Simulation summary

- ZrHfS4 (C2/m, monoclinic): r²SCAN+rVV10 first-neighbor distance r(Hf–S) 2.54 Å, first-neighbor distance r(Zr–S) 2.56 Å
- Ba2InSi (Amm2): r²SCAN first-neighbor distance r(In–Si) 2.78 Å, first-neighbor distance r(Ba–Si) 3.54 Å, first-neighbor distance r(Ba–In) 3.57 Å
- AgSrP (I41md, tetragonal): r²SCAN first-neighbor distance r(Ag–P) 2.51 Å, first-neighbor distance r(Sr–P) 3.30 Å
- VBeKTe3 (P21/m, monoclinic): r²SCAN+rVV10 first-neighbor distance r(Be–Te) 2.40 Å, first-neighbor distance r(V–Te) 2.66 Å, first-neighbor distance r(K–Te) 3.51 Å
- CrLi2PoO6 (R3, rhombohedral): r²SCAN first-neighbor distance r(Cr–O) 1.65 Å, first-neighbor distance r(Li–O) 1.95 Å, first-neighbor distance r(Po–O) 2.03 Å
- C12H16Br2N4NiO4 (P21/c, monoclinic): r²SCAN+rVV10 first-neighbor distance r(H–Br) 2.30 Å
- Pd2GdNaF8 (I422, tetragonal): r²SCAN first-neighbor distance r(Pd–F) 1.99 Å, first-neighbor distance r(Gd–F) 2.32 Å, first-neighbor distance r(Na–F) 2.42 Å
- CoAgSe4 (P2/m, monoclinic): r²SCAN first-neighbor distance r(Co–Se) 2.37 Å, first-neighbor distance r(Ag–Se) 2.54 Å
- Zn3La2Ge (Pmm2, orthorhombic): r²SCAN first-neighbor distance r(Zn–Zn) 2.48 Å, first-neighbor distance r(Zn–Ge) 2.54 Å, first-neighbor distance r(La–Ge) 3.24 Å, first-neighbor distance r(La–Zn) 3.25 Å
- W5P4 (I4/m, tetragonal): r²SCAN first-neighbor distance r(W–P) 2.39 Å
- Pd8La2As (Amm2, orthorhombic): r²SCAN first-neighbor distance r(Pd–As) 2.35 Å, first-neighbor distance r(Pd–Pd) 2.68 Å, first-neighbor distance r(La–Pd) 3.00 Å
- Au2Sb (Cmcm): r²SCAN first-neighbor distance r(Au–Au) 2.84 Å, first-neighbor distance r(Au–Sb) 2.84 Å
- Cs2Ce2Se3S (P3m1): r²SCAN+rVV10 first-neighbor distance r(Ce–S) 2.90 Å, first-neighbor distance r(Ce–Se) 2.99 Å, first-neighbor distance r(Cs–S) 3.54 Å, first-neighbor distance r(Cs–Se) 3.59 Å
- Os4La7C9 (C2/m, monoclinic): r²SCAN first-neighbor distance r(C–C) 1.32 Å, first-neighbor distance r(Os–C) 1.92 Å, first-neighbor distance r(La–C) 2.64 Å
- Hf5Co4 (C2/m): r²SCAN first-neighbor distance r(Co–Co) 2.30 Å, first-neighbor distance r(Hf–Co) 2.52 Å
- YTiCo11 (Imm2): r²SCAN first-neighbor distance r(Co–Co) 2.29 Å, first-neighbor distance r(Ti–Co) 2.34 Å, first-neighbor distance r(Y–Co) 2.88 Å
- Cr2GaCsO8 (P-3m1, trigonal): r²SCAN first-neighbor distance r(Cr–O) 1.60 Å, first-neighbor distance r(Ga–O) 1.95 Å, first-neighbor distance r(Cs–O) 3.22 Å
- Sr6PS2Br3 (C2/m, monoclinic): r²SCAN+rVV10 first-neighbor distance r(Sr–P) 2.94 Å, first-neighbor distance r(Sr–S) 2.96 Å, first-neighbor distance r(Sr–Br) 3.20 Å
- ZrGa3 (I4/mmm): r²SCAN first-neighbor distance r(Ga–Ga) 2.75 Å, first-neighbor distance r(Zr–Ga) 2.75 Å
- SnPbK2Te4 (I-42m, tetragonal): r²SCAN+rVV10 first-neighbor distance r(Sn–Te) 2.79 Å, first-neighbor distance r(Pb–Te) 3.17 Å, first-neighbor distance r(K–Te) 3.52 Å
- PbSn(AsO4)2 (C2/m): r²SCAN first-neighbor distance r(As–O) 1.65 Å, first-neighbor distance r(Sn–O) 2.01 Å, first-neighbor distance r(Pb–O) 2.56 Å
- SnAg6Mg5 (Cmmm, orthorhombic): r²SCAN first-neighbor distance r(Mg–Ag) 2.80 Å, first-neighbor distance r(Ag–Sn) 2.95 Å
- CaLa2SnO6 (R-3): r²SCAN first-neighbor distance r(Sn–O) 2.07 Å, first-neighbor distance r(Ca–O) 2.30 Å, first-neighbor distance r(La–O) 2.36 Å
- KHAs2O6 (P21/c, monoclinic): r²SCAN first-neighbor distance r(H–O) 0.99 Å, first-neighbor distance r(As–O) 1.65 Å, first-neighbor distance r(K–O) 2.70 Å